First-principles data

Compound & Space group & Method & Shear modulus μ [GPa] & Modulus of elasticity [GPa] & observed \\
\hline
Hf2Ni2Sn & P42/mnm & r2SCAN meta-GGA & 78 & 200 & - \\
Cd₂Rh₃Sn & #65 & r2SCAN meta-GGA & 69 & 181 & - \\
hcp Ru & P63/mmc & r2SCAN meta-GGA & 209 & 520 & shear modulus = 173 GPa (hcp), Young's modulus = 422 GPa (hcp) \\
Hf₄O₈V & #12 & r2SCAN+U+rVV10 & 67 & 172 & - \\
Y2Co2Zn & Immm & r2SCAN meta-GGA & 31 & 84 & - \\
CrK₃MnO₈ & #160 & r2SCAN meta-GGA & 16 & 41 & - \\
Hf4BN2 & Cmcm & r2SCAN meta-GGA & 130 & 326 & - \\
PrAu2In & Fm-3m & r2SCAN meta-GGA & 17 & 48 & - \\
Ni₅Si₂ & #123 & r2SCAN meta-GGA & 104 & 268 & - \\
Mg₂O₁₂Zr₅ & #2 & r2SCAN meta-GGA & 76 & 200 & - \\
NiAs-type CrSb & P63/mmc & r2SCAN meta-GGA & 49 & 121 & - \\
Lu2MgS4 & Fd-3m & r2SCAN meta-GGA & 29 & 76 & - \\
C₃O₂Y₈ & #12 & DFT-LDA & 56 & 140 & - \\
BaP₂Si & #122 & r2SCAN+rVV10 & 33 & 83 & - \\
PbPdO2 & Imma & r2SCAN meta-GGA & 22 & 60 & - \\
B33 NiZr & #63 & r2SCAN+rVV10 & 40 & 110 & - \\
CrCu₃P₁₂Si₈ & #1 & r2SCAN meta-GGA & 56 & 142 & - \\
Co₂Hf₃In₃ & #63 & r2SCAN meta-GGA & 28 & 78 & - \\
AuCu3-type In₃Y & - & DFT-LDA & 32 & 83 & - \\
AuBaLi₂ & #160 & r2SCAN+rVV10 & 12 & 31 & - \\
Ge₄NdNi₆ & #187 & r2SCAN meta-GGA & 60 & 160 & - \\
N₂OZr₆ & #162 & r2SCAN meta-GGA & 93 & 236 & - \\
Ga₂O₅Sr₂ & #61 & r2SCAN+rVV10 & 44 & 114 & - \\
BaCuSn₃ & #107 & r2SCAN+rVV10 & 27 & 69 & - \\